transition-state theory on RPBE with r2SCAN+rVV10's prefactor gives a single V adatom on Pt(100) (remark: the same calculation in r2SCAN+rVV10 missed its lab check on barriers; functionals disagree on its spin) a rate per path of hopping in the easiest direction (25 °C) of 1.8e-10 s⁻¹, a rate per path of hopping in the easiest direction (100 °C) of 5.9e-06 s⁻¹, a rate per path of hopping in the easiest direction (250 °C) of 0.86 s⁻¹ and a rate per path of hopping in the easiest direction (400 °C) of 620 s⁻¹.
transition-state theory on RPBE with r2SCAN+rVV10's prefactor predicts that a C adatom on Au(111) (remark: the same calculation in r2SCAN+rVV10 missed its lab check on barriers) has a rate per path of hopping in the easiest direction (25 °C) of 16000 s⁻¹, a rate per path of hopping in the easiest direction (100 °C) of 960000 s⁻¹, a rate per path of hopping in the easiest direction (250 °C) of 1e+08 s⁻¹ and a rate per path of hopping in the easiest direction (400 °C) of 1.4e+09 s⁻¹.
transition-state theory on rev-vdW-DF2 with r2SCAN+rVV10's prefactor predicts that a lone Y adatom on TiN(111) with O filling all the sites that the next N layer would occupy (remark: the same calculation in r2SCAN+rVV10 missed its lab check on barriers; an idealized termination) has a rate per path of hopping in the easiest direction (25 °C) of 0.066 s⁻¹, a rate per path of hopping in the easiest direction (100 °C) of 42 s⁻¹, a rate per path of hopping in the easiest direction (250 °C) of 67000 s⁻¹ and a rate per path of hopping in the easiest direction (400 °C) of 4e+06 s⁻¹.
transition-state theory on PBEsol with r2SCAN+rVV10's prefactor gives an isolated Cr atom on a single MoTe2 layer (remark: the same calculation in r2SCAN+rVV10 missed its lab check on barriers; a closer site of lower spin may have been missed) a rate per path of hopping in the easiest direction (25 °C) of 7.4e+07 s⁻¹, a rate per path of hopping in the easiest direction (100 °C) of 6.8e+08 s⁻¹, a rate per path of hopping in the easiest direction (250 °C) of 8.5e+09 s⁻¹ and a rate per path of hopping in the easiest direction (400 °C) of 3.4e+10 s⁻¹.
transition-state theory on rev-vdW-DF2 with r2SCAN+rVV10's prefactor predicts that an Ag adatom on bare ZrN(100) (remark: the same calculation in r2SCAN+rVV10 missed its lab check on barriers; the program warned about an electronic state; only a scale, as the barrier is under 3 kT) has a rate per path of hopping in the easiest direction (25 °C) of 7.8e+10 s⁻¹, a rate per path of hopping in the easiest direction (100 °C) of 1.4e+11 s⁻¹, a rate per path of hopping in the easiest direction (250 °C) of 2.8e+11 s⁻¹ and a rate per path of hopping in the easiest direction (400 °C) of 4.1e+11 s⁻¹.
transition-state theory on PBEsol with r2SCAN+rVV10's prefactor predicts that a single Ni adatom on Ag(111) under 1.5% of biaxial tension (remark: not checked against measurements; only a scale, as the barrier is under 3 kT) has a rate per path of hopping in the easiest direction (25 °C) of 1e+11 s⁻¹, a rate per path of hopping in the easiest direction (100 °C) of 1.9e+11 s⁻¹, a rate per path of hopping in the easiest direction (250 °C) of 3.8e+11 s⁻¹ and a rate per path of hopping in the easiest direction (400 °C) of 5.5e+11 s⁻¹.
transition-state theory on r2SCAN+rVV10 predicts that a single Ta adatom on Ir(111) under 3% of biaxial tension (remark: not checked against measurements) has a rate per path of hopping in the easiest direction (25 °C) of 240 s⁻¹, a rate per path of hopping in the easiest direction (100 °C) of 25000 s⁻¹, a rate per path of hopping in the easiest direction (250 °C) of 4.9e+06 s⁻¹ and a rate per path of hopping in the easiest direction (400 °C) of 9.2e+07 s⁻¹.
transition-state theory on r2SCAN+rVV10 gives a single Al adatom on Ta(110) under 3% of biaxial compression (remark: not checked against measurements) a rate per path of hopping in the easiest direction (25 °C) of 1e+08 s⁻¹, a rate per path of hopping in the easiest direction (100 °C) of 8.9e+08 s⁻¹, a rate per path of hopping in the easiest direction (250 °C) of 1e+10 s⁻¹ and a rate per path of hopping in the easiest direction (400 °C) of 4e+10 s⁻¹.